Simulation summary

When a (110)-cut slab of Fe₄Ge (ca. 9 Å thick) is calculated with DFT (r2SCAN), the magnetization M is 2.13 Bohr magnetons per atom.
We ran PBEsol+SOC on ordered Fe₂Ga₀.₅Al₂.₅ (space group P4/mmm) and found that its magnetization M is 0.13 Bohr magnetons per atom.
When the (101) facet of Co₄LaCaP₄ (space group P4/mmm) (film thickness 10.6 Å) is calculated with DFT (r2SCAN), the magnetization M is 0.16 Bohr magnetons per atom.
We ran DFT (r2SCAN) on half-Heusler PtTmSb and found that its magnetization M is 0.59 Bohr magnetons per atom.
When a freestanding sheet of manganous bromide (MnBr₂) (space group P6₃mc) (2 layers thick) is calculated with EV93, the magnetization M is 1.67 Bohr magnetons per atom.
We ran DFT (PBEsol) on a (100)-cut slab of PdTa₈ (~10 Å thick, outermost Ta replaced by Ti) (remark: doubtful) and found that its magnetization M is 0.05 Bohr magnetons per atom.
When a (100)-cut slab of lanthanum vanadium trioxide (LaVO₃) (~8 Å thick, outermost O replaced by Se) is calculated with DFT (PBEsol), the magnetization M is 0.40 Bohr magnetons per atom.
We ran DFT (r2SCAN) on a (001)-cut slab of NiCo₂ (roughly 10 Å in thickness, a {100} face of the cubic parent, outermost cobalt substituted with rhodium) and found that its magnetization M is 1.37 Bohr magnetons per atom.
When PdPtMn₂ (space group Pmmm) is calculated with DFT (PBEsol) (remark: not the ground state), the magnetization M is 2.19 Bohr magnetons per atom.
When the (0001) surface of Rh4Ni (space group R-3m) (10.7 Å film) is calculated with DFT (PBEsol), the magnetization M is 0.19 Bohr magnetons per atom.
When NiPtCo₂Fe₂ (space group P3̄m1) is calculated with PBEsol+SOC, the magnetization M is 1.60 Bohr magnetons per atom.
We ran HSE12s on the (100) surface of FeRhNi2 (space group I4/mmm) (5.3 Å film) and found that its magnetization M is 1.58 Bohr magnetons per atom.
We ran DFT (r2SCAN) on NiCoRu (space group I4mm) (remark: doubtful) and found that its magnetization M is 1.00 Bohr magnetons per atom.
When the (110) facet of NiMgN (space group P4/mmm) (film thickness 13.2 Å) is calculated with DFT (PBEsol), the magnetization M is 0.02 Bohr magnetons per atom.
When the (112̄0) facet of VZnInF₆ (space group P312) (film thickness 8.0 Å) is calculated with DFT (PBEsol), the magnetization M is 0.22 Bohr magnetons per atom.
When the (110) surface of RuNbO4 (space group I41md) (9.6 Å film) is calculated with SOGGA, the magnetization M is 0.11 Bohr magnetons per atom.
When ferberite (ferrous tungstate) is calculated with hybrid DFT (HSE06), the magnetization M is 0.67 Bohr magnetons per atom.
When Al₃Co₈Si₅ (space group P1) is calculated with hybrid DFT (HSE06), the magnetization M is 0.31 Bohr magnetons per atom.
We ran DFT (PBEsol) on CrNaCs₂F₆ (space group Fm3̄m) and found that its magnetization M is 0.30 Bohr magnetons per atom.
We ran DFT (PBEsol) on the (110) surface of Mn2FeAs (space group F-43m) (8.0 Å film) (remark: doubtful) and found that its magnetization M is 0.51 Bohr magnetons per atom.
When CoMgLi₂N₂ (space group R3m) is calculated with DFT (PBEsol) (remark: not the ground state; doubtful: it relaxed to a cell whose proportions differ from the given one's by over 8%), the magnetization M is 0.36 Bohr magnetons per atom.
We ran WC on the (110) facet of ZnCo₄ (space group I4/m) (film thickness 3.9 Å) and found that its magnetization M is 1.41 Bohr magnetons per atom.
We ran HSE03 on a sheet of VPdTe4 (space group Cm) (1 layer) and found that its magnetization M is 0.17 Bohr magnetons per atom.
We ran DFT (PBEsol) on the (100) facet of SnNi₃Pt₄ (space group I4/mmm) (film thickness 9.7 Å) and found that its magnetization M is 0.24 Bohr magnetons per atom.